- hexagonal niobium diboride: r²SCAN formation energy -0.76 eV per atom; vs experimental value: formation enthalpy -59 kcal/mol (298 K)
- Cd3 Nb4 [I4/mmm]: r²SCAN theoretical energy band gap 0.00 eV
- TiMo6 [Fmmm]: PET-OMAD-S (machine-learned potential) formation energy -0.03 eV per atom
- Hf2 Pt1 Te6 [R$\bar{3}$]: r2SCAN+D3(BJ) mean atomic volume 30.0 Å^3/atom
- ordered Zr$_{0.75}$Ti$_{0.25}$Se$_2$ [P$\bar{4}$3m]: r2SCAN-L mean atomic volume 23.5 Å^3/atom
- Al4 Cu1 La2 Pt1 [Amm2]: r²SCAN mean atomic volume 21.0 Å^3/atom
- Ba3 Co1 O9 V2 [P$\bar{3}$m1], fixed Ba$_3$CoNb$_2$O$_9$ cell: HSE theoretical energy band gap 1.94 eV
- Cu2 Mg1 N4 W1 [I$\bar{4}$2m]: r²SCAN average DOS within approximately ±0.2 eV of the Fermi level 0.646 states/eV per atom
- TaVAl6 [Cmmm]: r²SCAN mean atomic volume 15.1 Å^3/atom
- Co1 Fe3 Ni8 [Cmmm]: MEAM (force field) arithmetic mean of the Voigt and Reuss shear moduli 92.72 GPa, E$_{VRH}$ 239.2 GPa, Poisson's ratio (Voigt–Reuss–Hill average) 0.290, longitudinal acoustic velocity (polycrystalline average) 6.046 km s⁻¹, speed of sound (shear waves, polycrystal) 3.289 km s⁻¹, θ$_D$ from the mean sound velocity 487.7 K
- La3CuPbSe7 [P63]: r²SCAN formation energy -1.58 eV per atom
- Ba1 O6 Rh1 Sc1 [P$\bar{3}$1c], (0001) biaxial strain, ε$_∥$ = -3%, ε$_⊥$ = 0: r²SCAN average distance from each atom to its closest neighbor 1.986 Å, minimum first-shell coordination distance d$_{min}$ of Rh 1.888 Å, first-shell Rh bond distance (max.) 1.888 Å
- Co7Cu [Fm-3m]: WC (remark: doubtful: it includes the strain energy of another functional's geometry) formation energy 0.08 eV per atom
- P5 Sn4 [C2/m]: GGA-PBEsol θ$_D$ from the mean sound velocity 250.2 K
- Hf1 Ir4 Ti1 Zn2 [I$\bar{4}$m2]: GGA-PBEsol average DOS within approximately ±0.4 eV of the Fermi level 0.373 states/eV per atom
- FeNi5 [P4/mmm], +3% biaxial strain in the (001) plane: LDA total magnetic moment per atom 0.93 Bohr magnetons per atom
- MoReS4, sheet, +4.5% biaxial strain in its plane: LDA E$_{vac}$ − E$_F$ 4.75 eV
- Al1 H5 Na2 [P4/mmm]: r²SCAN strong-absorption onset (α = 10 μm⁻¹) 5.426 eV, reflectivity at 589 nm 7.515 %, refractive index n (λ = 589 nm) 1.755, extinction coefficient k at 589 nm 0.000, refractive index n (λ = 193 nm) 2.502, extinction coefficient k at 193 nm 0.659
- Ag1 Au1 S4 Si1 Zn1 [I$\bar{4}$], ε$_{biax}$ = +2% in the (001) plane: GGA-PBEsol mean atomic volume 20.4 Å^3/atom
- Lu2 O7 Pt2 [Fd$\bar{3}$m], ε$_{biax}$ = -3.6% in the (111) plane: GGA-PBEsol electron effective mass m* 1.15 m_0
- H6 Pd1 Rb2 [Fm$\bar{3}$m], ε$_{biax}$ = -1% in the (001) plane: PET-OMat-S+D3(BJ) (machine-learned potential) strain-induced change in total energy 0.271 meV atom⁻¹, average in-plane stress (σ$_{xx}$ + σ$_{yy}$)/2 (tensile > 0) -0.269 GPa
- AlB4N5 [I-4m2], -0.5% biaxial strain in the (100) plane: GFN1-xTB (tight binding) (remark: doubtful) direction-averaged hole mass m$_h$ (harmonic mean) 2.001 m_0
- Fe7 Mn1 [Im$\bar{3}$m]: GGA-PBEsol lowest zone-center optical phonon frequency (negative if imaginary) 179.3 1/cm
- Rb2PbGe2Te4 [C2/m]: r²SCAN theoretical energy band gap 0.81 eV